## AlH2* + NiCl2* → AlH2Cl* + NiCl* on NiAl(110) (Al/Ni termination)
harmonic transition-state theory on rev-vdW-DF2 results
remark: this method missed its lab check on barriers; the saddle is only one stage's, and another may be higher; DFT didn't follow the whole path
log10 of the forward rate constant in s⁻¹ (200 °C, per site at unit coverages): 11.1
log10 of the forward rate constant in s⁻¹ (300 °C, per site at unit coverages): 11.4
log10 of the forward rate constant in s⁻¹ (400 °C, per site at unit coverages): 11.5
log10 of the backward rate constant in s⁻¹ (300 °C, per site at unit coverages): 9.0